Task: estimate the PBEsol result for the (100) surface plane of ThP₂S₆ (P4₂/m) (13.9 Å thick film).
Answer: surface energy σ 0.28 J/m^2